Calculated properties

r²SCAN run on HfTe2, isolated sheet finished: EA = 4.74 eV